β-Si3N4 in P63/m, vacancy of N next to interstitial H, charge -3, Cs symmetry
functional: PBEsol at r2SCAN's lattice
H-Si bond distance at the defect site: 1.598 angstrom